Simulation summary

tetragonal EuPd2Si2 (I4/mmm) | PBEsol with Hubbard-I f levels | calculated energy gap within Hubbard-I (either gapless or with a 4f level as a gap edge) 0.00 eV